DFT results

high quartz (silicon dioxide), (0001) in-plane biaxial strain of -3% by BKS (force field) -> strain energy E_s 12.36 meV/atom, average in-plane stress (tensile positive) -4.779 GPa